DFT results

| compound | symmetry | case | theory | remark | result |
|---|---|---|---|---|---|
| Mg$_{11}$MnB$_{4}$N$_{12}$ | Cm | close pair | r2SCAN meta-GGA | - | net spin moment of the cell 8 μB; largest spin moment on one atom 3.902 μB |
| Ag$_{2}$S | Cmcm | Cu$_{\mathrm{Ag}}$ center (6-fold site), 1 in 16 | r2SCAN meta-GGA | - | substitution energy 0.0 eV |
| Mg$_{6}$AuBi$_{2}$ | P$\bar{6}$2m | (10$\bar{1}$0) surface, 13.2 Å film | r2SCAN meta-GGA | - | density of states within about 0.2 eV of the Fermi level 0.126 states/eV per atom |
| In$_{7}$Sn$_{5}$ | Pmm2 | - | DFT (PBEsol) | - | formation energy 0.0 eV per atom |
| TiGa | P$\bar{1}$ | Ga$_{\mathrm{i}}^{0}$ center, 32-atom cell | r2SCAN meta-GGA | - | largest shift of a host atom 0.346 Å |
| Ga$_{7}$P$_{2}$As$_{5}$ | I$\bar{4}$m2 | - | TASK | - | calculated widest gap near the Fermi level 1.895 eV; calculated gap between filled and empty levels 1.895 eV |
| NiZnGeO$_{4}$ | Cmcm | F$_{\mathrm{O}}$ center (3-fold site), 12.5% F | OFR2 | not the ground state; doubtful: the moment doesn't fit the electron count, so bands are partly filled on this k-mesh | net spin moment of the cell 3.102 μB; largest spin moment on one atom 1.606 μB |
| ZnAl3 | C2/m | Ga substituting for Zn, 1 in 9 | DFT-LDA | - | density of states within about 0.4 eV of the Fermi level 0.368 states/eV per atom |